RuPtO4 (Cmmm) / HSE12s+SOC / bulk modulus B 302 GPa